Computed values

compound	functional	result
CNC(CH3)NC adsorbed on Ru(0001)	rev-vdW-DF2	net QTAIM charge on the adsorbate -0.89 e; Δφ on adsorption at 1.02 nm² per adsorbate -0.32 eV; upper end of the adsorbate's harmonic vibrational spectrum 3062 cm^-1
CH₃CH₂C adsorbed on the Mo(110) surface	rev-vdW-DF2	net QTAIM charge on the adsorbate -0.88 e; Δφ on adsorption at 1.12 nm² per adsorbate -0.28 eV; upper end of the adsorbate's harmonic vibrational spectrum 3008 cm^-1